DFT results

Compound  Symmetry  System  experiment  Method  Remark  Result
AlVS4  I-4, No. 82  -  -  PET-OMat-S (machine-learned potential)  without LO-TO splitting  highest Γ-point phonon frequency 460 cm⁻¹
Pb2HfNbO6  P4/mmm  -  -  MACE-MPA-0 (machine-learned potential)  without LO-TO splitting  highest Γ-point phonon frequency 647 cm⁻¹
GeSi3O8  Immm, No. 71  under 4 GPa  -  PBE0@PBE  -  computed lowest direct band-gap energy E_dir 6.851 eV
B2NP  P3m1, No. 156  -  -  PET-OMat-S (machine-learned potential)  -  min. optical phonon freq. at Γ (imag. as negative) 269.3 cm⁻¹
cubic dititanium carbide  -  biaxially strained by -0.8% in the (110) plane  -  GFN1-xTB (tight binding)  -  volume 12.6 Å³ per atom
SrPbTi2O6  P4/mmm, No. 123  -  -  r2SCAN meta-GGA  -  lattice constant a 3.920 angstrom; unit-cell edge length c 7.847 angstrom; D_calc 6.701 g/cm^3; mean nearest-neighbor separation 2.118 angstrom
L11 CuNi  -  -  -  GGA-PBEsol  doubtful  electronic density of states near the Fermi level (within about 0.2 eV) 0.817 states/eV per atom
W2Mo2S7Se  P3m1, No. 156  under 2 GPa  -  r²SCAN+D3(BJ)  -  volume 17.6 Å³ per atom
Cd3HgS4  P3m1, No. 156  under uniaxial strain of +2% in the [11-20] direction  -  Stillinger-Weber (force field)  -  energy difference ΔE with respect to the unstrained lattice 2.917 meV/atom; σ (uniaxial, tension positive) 1.856 GPa
WC-type NbN  P-6m2  +1% biaxial strain in the (0001) plane  unstrained NbN (B1 (NaCl), Fm-3m): density = 8.43 g/cm³; unstrained NbN (WC type, P-6m2): a = 2.95 Å (Nb-rich limit of homogeneity range)  GGA-PBEsol  -  lattice constant a 2.963 angstrom; unit-cell edge length c 2.845 angstrom; D_calc 8.206 g/cm^3; mean nearest-neighbor separation 2.225 angstrom; shortest bond length from N to its first coordination sphere 2.225 angstrom; d_max from N to its first coordination shell 2.225 angstrom
Mo3Si5C8  P3m1, No. 156  -  -  PET-MAD-S 1.6 (machine-learned potential)  -  C44 82.41 GPa; Hill-averaged Poisson ratio 0.277; isotropic aggregate V_P 8.599 km s⁻¹; isotropic aggregate V_S 4.773 km s⁻¹; Debye characteristic temperature from elastic data 706.5 K
GeSSe  P2/m, No. 10  -  -  PBE+D3(BJ)  -  min. optical phonon freq. at Γ (imag. as negative) 85.78 cm⁻¹
trigonal tellurium  -  biaxially strained by +1.5% in the (10-10) plane  -  revPBE+D3(BJ)  -  min. optical phonon freq. at Γ (imag. as negative) 74.77 cm⁻¹
Hf2ZrSiO8  C222, No. 21  -  -  GGA-PBEsol  doubtful  direction-averaged hole mass m_h (harmonic mean) 3.027 m_e
Fe2Au3Ni3  P-4m2  -  -  vdW-DF-cx  -  volume 13.4 Å³ per atom
FeZn  Pm-3m  -  -  optB86b-vdW  without LO-TO splitting  highest Γ-point phonon frequency 265 cm⁻¹